First-principles data

compound & space group & case & functional & remark & result \\
\hline
MnCdAl2 & I4/mmm & - & r2SCAN meta-GGA & not the ground state & DOS near E_F (about ±0.2 eV) 0.538 states/eV per atom; avg. Fermi velocity v_F 4.583 10⁵ m/s; spin polarisation in the vicinity of the Fermi level -53.00 %; maximum local spin moment 2.933 Bohr magnetons \\
Al3B5N8 & P-6m2 & at 2 GPa & r2SCAN+D3(BJ) & - & unit-cell parameter a 2.767 Å; length of lattice vector c 26.12 Å; ρ 2.369 g/cm³; mean distance to the closest neighbouring atom 1.601 Å; minimum distance from B to its nearest neighbors 1.597 Å; distance from B to its farthest first-shell neighbor 1.597 Å \\